- H/4H-SiC(0001) (1 ML, atop Si), surface Si atom (bonded to 3 C, and to F of the adsorbate; 0.1 Å below the adsorbate-free surface's top heavy atom) beside reacted F2 (split into F (on Si) and HF (with H from the slab, with no bond to the surface)), θ = 1.02 nm⁻²: HSE06 ΔSCF on r2SCAN+rVV10 geometries (remark: other products may be lower) binding energy E_b of the silicon 2p3/2 level with respect to the vacuum level of the surface without adsorbates (calibrated to one measured line) 106.47 eV, binding energy offset of the silicon 2p3/2 photoemission peak from the substrate's own peak 0.83 eV